Computed values

| crystal | space group | method | drift velocity of electrons at 100 kV/cm and 600 K [10⁷ cm/s] |
|---|---|---|---|
| In2AlP3 | I-4m2, tetragonal | ensemble Monte Carlo (on r2SCAN's valleys corrected by HSE06) | 0.73 |